Crystal & Symmetry & Method & Result \\
\hline
Mg2Si5N8 & Pmn21 & DFT-r2SCAN & density ρ 3.20 g/cm³; energy above the convex hull of competing phases 129 meV/atom; cohesive energy (E_coh) 5.54 eV/atom \\
Ta2Ni3Ga(11-20) slab & P63/mmc, #194 & DFT-r2SCAN & surface energy 2.43 J/m2 \\